r2SCAN+rVV10 predicts that a surface Ru atom (bonded to 6 Al and 4 Ru, and to C and Ga of the adsorbate; 0.2 Å above the adsorbate-free surface's top heavy atom; one of 2 alike) beside intact adsorbed GaMe3 on clean (110) surface of RuAl (θ = 1.00 nm⁻²) (remark: at best metastable, as a reacted form is lower) has a minimum bond distance r_min(Ru–Al) of 2.56 Å, a longest Ru–Al bond length of 2.67 Å, a minimum Ru–Ru bond length of 2.91 Å, a maximum Ru–Ru bond length of 3.10 Å, a d(Ru–C_ads) of 2.57 Å and a d(Ru–Ga_ads) of 2.63 Å.